First-principles data

ScNiB4 (space group Pbam, #55), r2SCAN structure, axes c < a < b by DFT (r2SCAN) → ballistic-limit conductance per cross-sectional area, current crossing the (001) plane 0.580 ×10¹⁵ S/m², ballistic-limit conductance per cross-sectional area, current crossing the (100) plane 0.426 ×10¹⁵ S/m², ballistic-limit conductance per cross-sectional area, current crossing the (010) plane 0.303 ×10¹⁵ S/m², ballistic-limit conductance per cross-sectional area, current crossing the (110) plane 0.397 ×10¹⁵ S/m², ballistic-limit conductance per cross-sectional area, current crossing the (101) plane 0.549 ×10¹⁵ S/m², ballistic-limit conductance per cross-sectional area, current crossing the (011) plane 0.568 ×10¹⁵ S/m²
body-centered cubic sodium, r2SCAN structure by DFT (r2SCAN) → ballistic-limit conductance per cross-sectional area, current crossing the (001) plane 0.525 ×10¹⁵ S/m², ballistic-limit conductance per cross-sectional area, current crossing the (110) plane 0.525 ×10¹⁵ S/m², ballistic-limit conductance per cross-sectional area, current crossing the (111) plane 0.526 ×10¹⁵ S/m²
ScNi2Si2 (space group I4/mmm, #139), r2SCAN structure by hybrid DFT (HSE06) → ballistic-limit conductance per cross-sectional area, current crossing the (001) plane 1.01 ×10¹⁵ S/m², ballistic-limit conductance per cross-sectional area, current crossing the (100) plane 0.711 ×10¹⁵ S/m², ballistic-limit conductance per cross-sectional area, current crossing the (110) plane 0.674 ×10¹⁵ S/m², ballistic-limit conductance per cross-sectional area, current crossing the (101) plane 0.769 ×10¹⁵ S/m², ballistic-limit conductance per cross-sectional area, current crossing the (111) plane 0.705 ×10¹⁵ S/m²
TaRuB (space group Pmma, #51), r2SCAN structure, axes b < c < a by LAK → ballistic-limit conductance per cross-sectional area, current crossing the (111) plane 0.764 ×10¹⁵ S/m²
CuAu-type NaBi, r2SCAN structure by DFT (r2SCAN) (remark: without dispersion, so weakly bound layers or chains may lie too far apart; the lattice has imaginary phonons at 295 K in one or more functionals) → ballistic-limit conductance per cross-sectional area, current crossing the (001) plane 0.227 ×10¹⁵ S/m², ballistic-limit conductance per cross-sectional area, current crossing the (100) plane 0.656 ×10¹⁵ S/m², ballistic-limit conductance per cross-sectional area, current crossing the (110) plane 0.747 ×10¹⁵ S/m², ballistic-limit conductance per cross-sectional area, current crossing the (101) plane 0.560 ×10¹⁵ S/m², ballistic-limit conductance per cross-sectional area, current crossing the (111) plane 0.695 ×10¹⁵ S/m²
alpha-Al3Y by DFT (PBEsol) (remark: not checked against measurements) → ballistic-limit conductance per cross-sectional area, current crossing the (0001) plane 0.579 ×10¹⁵ S/m², ballistic-limit conductance per cross-sectional area, current crossing the (10-10) plane 0.349 ×10¹⁵ S/m², ballistic-limit conductance per cross-sectional area, current crossing the (11-20) plane 0.359 ×10¹⁵ S/m², ballistic-limit conductance per cross-sectional area, current crossing the (10-11) plane 0.507 ×10¹⁵ S/m², orientation-averaged ballistic conductance per unit area 0.447 ×10¹⁵ S/m²
CaRh2Ge2 (space group I4/mmm, #139) by r²SCAN + spin-orbit coupling (remark: not checked against measurements) → ballistic-limit conductance per cross-sectional area, current crossing the (001) plane 0.480 ×10¹⁵ S/m², ballistic-limit conductance per cross-sectional area, current crossing the (100) plane 0.368 ×10¹⁵ S/m², ballistic-limit conductance per cross-sectional area, current crossing the (110) plane 0.366 ×10¹⁵ S/m², ballistic-limit conductance per cross-sectional area, current crossing the (101) plane 0.391 ×10¹⁵ S/m², ballistic-limit conductance per cross-sectional area, current crossing the (111) plane 0.375 ×10¹⁵ S/m², orientation-averaged ballistic conductance per unit area 0.406 ×10¹⁵ S/m²
CaZnSn (space group P63mc, #186), r2SCAN structure by r²SCAN + spin-orbit coupling → ballistic-limit conductance per cross-sectional area, current crossing the (0001) plane 0.0537 ×10¹⁵ S/m², ballistic-limit conductance per cross-sectional area, current crossing the (10-10) plane 0.0799 ×10¹⁵ S/m², ballistic-limit conductance per cross-sectional area, current crossing the (11-20) plane 0.0810 ×10¹⁵ S/m², ballistic-limit conductance per cross-sectional area, current crossing the (10-11) plane 0.0750 ×10¹⁵ S/m²
SrNi2Ge2 (space group I4/mmm, #139), r2SCAN structure by DFT (r2SCAN) → ballistic-limit conductance per cross-sectional area, current crossing the (001) plane 0.515 ×10¹⁵ S/m², ballistic-limit conductance per cross-sectional area, current crossing the (100) plane 0.774 ×10¹⁵ S/m², ballistic-limit conductance per cross-sectional area, current crossing the (110) plane 0.740 ×10¹⁵ S/m², ballistic-limit conductance per cross-sectional area, current crossing the (101) plane 0.773 ×10¹⁵ S/m², ballistic-limit conductance per cross-sectional area, current crossing the (111) plane 0.744 ×10¹⁵ S/m²
CrB-type yttrium monosilicide, r2SCAN structure, axes c < a < b by DFT (PBEsol) → ballistic-limit conductance per cross-sectional area, current crossing the (111) plane 0.527 ×10¹⁵ S/m²
orthorhombic ScRuSi, r2SCAN structure, axes b < a < c by DFT (PBEsol) → ballistic-limit conductance per cross-sectional area, current crossing the (001) plane 0.538 ×10¹⁵ S/m², ballistic-limit conductance per cross-sectional area, current crossing the (100) plane 0.395 ×10¹⁵ S/m², ballistic-limit conductance per cross-sectional area, current crossing the (010) plane 0.661 ×10¹⁵ S/m², ballistic-limit conductance per cross-sectional area, current crossing the (110) plane 0.597 ×10¹⁵ S/m², ballistic-limit conductance per cross-sectional area, current crossing the (101) plane 0.482 ×10¹⁵ S/m², ballistic-limit conductance per cross-sectional area, current crossing the (011) plane 0.645 ×10¹⁵ S/m²
MgAg2In (space group Fm-3m) by hybrid DFT (HSE06) (remark: not checked against measurements; the lattice has imaginary phonons at 295 K in one or more functionals) → ballistic-limit conductance per cross-sectional area, current crossing the (001) plane 0.611 ×10¹⁵ S/m², ballistic-limit conductance per cross-sectional area, current crossing the (110) plane 0.605 ×10¹⁵ S/m², ballistic-limit conductance per cross-sectional area, current crossing the (111) plane 0.631 ×10¹⁵ S/m², orientation-averaged ballistic conductance per unit area 0.615 ×10¹⁵ S/m²
CrB-type scandium monosilicide (space group Cmcm, #63) by r²SCAN + spin-orbit coupling (remark: not checked against measurements) → ballistic-limit conductance per cross-sectional area, current crossing the (111) plane 0.610 ×10¹⁵ S/m², orientation-averaged ballistic conductance per unit area 0.503 ×10¹⁵ S/m²
Bi2Ta3S6 (space group P63/mcm, #193), r2SCAN structure by DFT (r2SCAN) → ballistic-limit conductance per cross-sectional area, current crossing the (0001) plane 0.137 ×10¹⁵ S/m², ballistic-limit conductance per cross-sectional area, current crossing the (10-10) plane 0.218 ×10¹⁵ S/m², ballistic-limit conductance per cross-sectional area, current crossing the (11-20) plane 0.221 ×10¹⁵ S/m², ballistic-limit conductance per cross-sectional area, current crossing the (10-11) plane 0.223 ×10¹⁵ S/m²
Lu4Ru7Ge6 (space group Im-3m, #229), r2SCAN structure by DFT (PBEsol) → ballistic-limit conductance per cross-sectional area, current crossing the (001) plane 0.311 ×10¹⁵ S/m², ballistic-limit conductance per cross-sectional area, current crossing the (110) plane 0.313 ×10¹⁵ S/m², ballistic-limit conductance per cross-sectional area, current crossing the (111) plane 0.317 ×10¹⁵ S/m²
MoSi2-type Hf2Cu, r2SCAN structure by DFT (r2SCAN) → ballistic-limit conductance per cross-sectional area, current crossing the (001) plane 0.331 ×10¹⁵ S/m², ballistic-limit conductance per cross-sectional area, current crossing the (100) plane 0.453 ×10¹⁵ S/m², ballistic-limit conductance per cross-sectional area, current crossing the (110) plane 0.439 ×10¹⁵ S/m², ballistic-limit conductance per cross-sectional area, current crossing the (101) plane 0.443 ×10¹⁵ S/m², ballistic-limit conductance per cross-sectional area, current crossing the (111) plane 0.439 ×10¹⁵ S/m²
Pd2Zn (space group Pnma), r2SCAN structure, axes b < a < c by DFT (r2SCAN) → ballistic-limit conductance per cross-sectional area, current crossing the (001) plane 0.450 ×10¹⁵ S/m², ballistic-limit conductance per cross-sectional area, current crossing the (100) plane 0.471 ×10¹⁵ S/m², ballistic-limit conductance per cross-sectional area, current crossing the (010) plane 0.299 ×10¹⁵ S/m², ballistic-limit conductance per cross-sectional area, current crossing the (110) plane 0.404 ×10¹⁵ S/m², ballistic-limit conductance per cross-sectional area, current crossing the (101) plane 0.490 ×10¹⁵ S/m², ballistic-limit conductance per cross-sectional area, current crossing the (011) plane 0.356 ×10¹⁵ S/m²
ScIrGe (space group Pnma, #62), r2SCAN structure, axes b < a < c by DFT (PBEsol) → ballistic-limit conductance per cross-sectional area, current crossing the (111) plane 0.190 ×10¹⁵ S/m²
Pt2NiGe (space group Fmmm), r2SCAN structure, axes a < b < c by r²SCAN + spin-orbit coupling → ballistic-limit conductance per cross-sectional area, current crossing the (111) plane 0.126 ×10¹⁵ S/m²
CsCl-type rhodium aluminide by RPBE (remark: not checked against measurements) → ballistic-limit conductance per cross-sectional area, current crossing the (001) plane 0.478 ×10¹⁵ S/m², ballistic-limit conductance per cross-sectional area, current crossing the (110) plane 0.420 ×10¹⁵ S/m², ballistic-limit conductance per cross-sectional area, current crossing the (111) plane 0.427 ×10¹⁵ S/m², orientation-averaged ballistic conductance per unit area 0.440 ×10¹⁵ S/m²
YCo2B2 (space group I4/mmm), r2SCAN structure by DFT (r2SCAN) → ballistic-limit conductance per cross-sectional area, current crossing the (001) plane 0.665 ×10¹⁵ S/m², ballistic-limit conductance per cross-sectional area, current crossing the (100) plane 0.428 ×10¹⁵ S/m², ballistic-limit conductance per cross-sectional area, current crossing the (110) plane 0.476 ×10¹⁵ S/m², ballistic-limit conductance per cross-sectional area, current crossing the (101) plane 0.478 ×10¹⁵ S/m², ballistic-limit conductance per cross-sectional area, current crossing the (111) plane 0.484 ×10¹⁵ S/m²
SrMg (space group Pm-3m), r2SCAN structure by DFT (r2SCAN) → ballistic-limit conductance per cross-sectional area, current crossing the (001) plane 0.470 ×10¹⁵ S/m², ballistic-limit conductance per cross-sectional area, current crossing the (110) plane 0.536 ×10¹⁵ S/m², ballistic-limit conductance per cross-sectional area, current crossing the (111) plane 0.567 ×10¹⁵ S/m²
Lu2Pd2In (space group P4/mbm, #127), r2SCAN structure by LAK → ballistic-limit conductance per cross-sectional area, current crossing the (001) plane 0.384 ×10¹⁵ S/m², ballistic-limit conductance per cross-sectional area, current crossing the (100) plane 0.297 ×10¹⁵ S/m², ballistic-limit conductance per cross-sectional area, current crossing the (110) plane 0.278 ×10¹⁵ S/m², ballistic-limit conductance per cross-sectional area, current crossing the (101) plane 0.400 ×10¹⁵ S/m², ballistic-limit conductance per cross-sectional area, current crossing the (111) plane 0.391 ×10¹⁵ S/m²
CaPtGe2 (space group Immm, #71), r2SCAN structure, axes a < b < c by DFT (r2SCAN) → ballistic-limit conductance per cross-sectional area, current crossing the (001) plane 0.284 ×10¹⁵ S/m², ballistic-limit conductance per cross-sectional area, current crossing the (100) plane 0.436 ×10¹⁵ S/m², ballistic-limit conductance per cross-sectional area, current crossing the (010) plane 0.229 ×10¹⁵ S/m², ballistic-limit conductance per cross-sectional area, current crossing the (110) plane 0.398 ×10¹⁵ S/m², ballistic-limit conductance per cross-sectional area, current crossing the (101) plane 0.430 ×10¹⁵ S/m², ballistic-limit conductance per cross-sectional area, current crossing the (011) plane 0.250 ×10¹⁵ S/m²
LaIr3Ge2 (space group P6/mmm), r2SCAN structure by r²SCAN + spin-orbit coupling → ballistic-limit conductance per cross-sectional area, current crossing the (0001) plane 0.616 ×10¹⁵ S/m², ballistic-limit conductance per cross-sectional area, current crossing the (10-10) plane 0.233 ×10¹⁵ S/m², ballistic-limit conductance per cross-sectional area, current crossing the (11-20) plane 0.233 ×10¹⁵ S/m², ballistic-limit conductance per cross-sectional area, current crossing the (10-11) plane 0.525 ×10¹⁵ S/m²
CrB-type strontium monogermanide (space group Cmcm, #63), r2SCAN structure, axes c < a < b by DFT (r2SCAN) → ballistic-limit conductance per cross-sectional area, current crossing the (001) plane 0.241 ×10¹⁵ S/m², ballistic-limit conductance per cross-sectional area, current crossing the (100) plane 0.168 ×10¹⁵ S/m², ballistic-limit conductance per cross-sectional area, current crossing the (010) plane 0.0989 ×10¹⁵ S/m², ballistic-limit conductance per cross-sectional area, current crossing the (110) plane 0.165 ×10¹⁵ S/m², ballistic-limit conductance per cross-sectional area, current crossing the (101) plane 0.220 ×10¹⁵ S/m², ballistic-limit conductance per cross-sectional area, current crossing the (011) plane 0.229 ×10¹⁵ S/m²
YCoGe2 (space group Cmcm, #63), r2SCAN structure, axes c < a < b by r²SCAN + spin-orbit coupling → ballistic-limit conductance per cross-sectional area, current crossing the (001) plane 0.694 ×10¹⁵ S/m², ballistic-limit conductance per cross-sectional area, current crossing the (100) plane 0.596 ×10¹⁵ S/m², ballistic-limit conductance per cross-sectional area, current crossing the (010) plane 0.300 ×10¹⁵ S/m², ballistic-limit conductance per cross-sectional area, current crossing the (110) plane 0.585 ×10¹⁵ S/m², ballistic-limit conductance per cross-sectional area, current crossing the (101) plane 0.653 ×10¹⁵ S/m², ballistic-limit conductance per cross-sectional area, current crossing the (011) plane 0.679 ×10¹⁵ S/m²
Sr3Al2Sn2 (space group Immm, #71), r2SCAN structure, axes a < b < c by DFT (r2SCAN) → ballistic-limit conductance per cross-sectional area, current crossing the (001) plane 0.0542 ×10¹⁵ S/m², ballistic-limit conductance per cross-sectional area, current crossing the (100) plane 0.213 ×10¹⁵ S/m², ballistic-limit conductance per cross-sectional area, current crossing the (010) plane 0.178 ×10¹⁵ S/m², ballistic-limit conductance per cross-sectional area, current crossing the (110) plane 0.205 ×10¹⁵ S/m², ballistic-limit conductance per cross-sectional area, current crossing the (101) plane 0.208 ×10¹⁵ S/m², ballistic-limit conductance per cross-sectional area, current crossing the (011) plane 0.174 ×10¹⁵ S/m²
α-ThSi2-type calcium disilicide, r2SCAN structure by hybrid DFT (HSE06) → ballistic-limit conductance per cross-sectional area, current crossing the (001) plane 0.244 ×10¹⁵ S/m², ballistic-limit conductance per cross-sectional area, current crossing the (100) plane 0.366 ×10¹⁵ S/m², ballistic-limit conductance per cross-sectional area, current crossing the (110) plane 0.405 ×10¹⁵ S/m², ballistic-limit conductance per cross-sectional area, current crossing the (101) plane 0.358 ×10¹⁵ S/m², ballistic-limit conductance per cross-sectional area, current crossing the (111) plane 0.401 ×10¹⁵ S/m²
Li2PdAl (space group F-43m, #216), r2SCAN structure by DFT (PBEsol) → ballistic-limit conductance per cross-sectional area, current crossing the (001) plane 0.936 ×10¹⁵ S/m², ballistic-limit conductance per cross-sectional area, current crossing the (110) plane 0.886 ×10¹⁵ S/m², ballistic-limit conductance per cross-sectional area, current crossing the (111) plane 0.903 ×10¹⁵ S/m²
TaNiAs (space group Pnma, #62), r2SCAN structure, axes b < a < c by hybrid DFT (HSE06) → ballistic-limit conductance per cross-sectional area, current crossing the (001) plane 0.134 ×10¹⁵ S/m², ballistic-limit conductance per cross-sectional area, current crossing the (100) plane 0.141 ×10¹⁵ S/m², ballistic-limit conductance per cross-sectional area, current crossing the (010) plane 0.137 ×10¹⁵ S/m², ballistic-limit conductance per cross-sectional area, current crossing the (110) plane 0.139 ×10¹⁵ S/m², ballistic-limit conductance per cross-sectional area, current crossing the (101) plane 0.143 ×10¹⁵ S/m², ballistic-limit conductance per cross-sectional area, current crossing the (011) plane 0.136 ×10¹⁵ S/m²
ScCu4Sn (space group F-43m), r2SCAN structure by r²SCAN + spin-orbit coupling (remark: the lattice has imaginary phonons at 295 K in one or more functionals) → ballistic-limit conductance per cross-sectional area, current crossing the (001) plane 0.584 ×10¹⁵ S/m², ballistic-limit conductance per cross-sectional area, current crossing the (110) plane 0.602 ×10¹⁵ S/m², ballistic-limit conductance per cross-sectional area, current crossing the (111) plane 0.612 ×10¹⁵ S/m²